DFT results

With rev-vdW-DF2, we obtain for B2NP (space group P-6m2) a lowest optical phonon frequency at Γ (imaginary shown as negative) of -209.7 cm⁻¹. With GGA-PBEsol, we obtain for GaBN2 (space group R3m) a lowest optical phonon frequency at Γ (imaginary shown as negative) of 260.0 cm⁻¹, a ⟨ε∞⟩ of 5.444, a long-wavelength refractive index n∞ averaged over polarisation directions of 2.333 and a ne − no of 0.052. Calculations on ordered In0.125Ga0.25Al0.625N (space group P-42m) with PET-OMat-S (machine-learned potential) yield a lowest optical phonon frequency at Γ (imaginary shown as negative) of 138.9 cm⁻¹. Calculations on ordered Hf0.5Zr0.5O2 (space group P-4m2) (ε_biax = -1% in the (001) plane) with GGA-PBE yield a lowest optical phonon frequency at Γ (imaginary shown as negative) of 79.90 cm⁻¹. With GGA-PBEsol, we obtain for a freestanding sheet of BAs a lowest optical phonon frequency at Γ (imaginary shown as negative) of 173.4 cm⁻¹. Calculations on GaAlNP (space group P3m1) with LDA yield a lowest optical phonon frequency at Γ (imaginary shown as negative) of 112.9 cm⁻¹. With MACE-MPA-0 (machine-learned potential), we obtain for CdZnS2 (space group P-4m2) a lowest optical phonon frequency at Γ (imaginary shown as negative) of 67.86 cm⁻¹. Calculations on a freestanding sheet of TiTe2 with GGA-PBEsol yield a lowest optical phonon frequency at Γ (imaginary shown as negative) of 98.81 cm⁻¹. Calculations on Sn3In (space group Pm-3m) with GGA-PBEsol yield a lowest optical phonon frequency at Γ (imaginary shown as negative) of 20.97 cm⁻¹. Calculations on Fe2Ru2Ni (space group I4mm) with PET-OMat-S (machine-learned potential) yield a lowest optical phonon frequency at Γ (imaginary shown as negative) of 104.2 cm⁻¹. With r²SCAN, we obtain for a freestanding sheet of AlCl3 (+1% equibiaxial in-plane strain) a lowest optical phonon frequency at Γ (imaginary shown as negative) of 112.0 cm⁻¹. With GFN1-xTB (tight binding), we obtain for ordered Zr0.25Ti0.75O2 (space group P2) a lowest optical phonon frequency at Γ (imaginary shown as negative) of 101.8 cm⁻¹. With LDA, we obtain for CsKO (space group F-43m) a lowest optical phonon frequency at Γ (imaginary shown as negative) of 131.7 cm⁻¹ and a ⟨ε∞⟩ of 4.072. Calculations on TaSe2 (space group R-3m) with PBE+D3(BJ) yield a lowest optical phonon frequency at Γ (imaginary shown as negative) of 153.6 cm⁻¹. With r²SCAN, we obtain for SnSiO4 (space group Cmmm) (-2% biaxial strain in the (001) plane) a lowest optical phonon frequency at Γ (imaginary shown as negative) of 136.2 cm⁻¹ and a ⟨ε∞⟩ of 3.698. Calculations on ordered Cd0.8Hg0.2Te (space group Imm2) with MACE-MPA-0 (machine-learned potential) yield a lowest optical phonon frequency at Γ (imaginary shown as negative) of 24.52 cm⁻¹.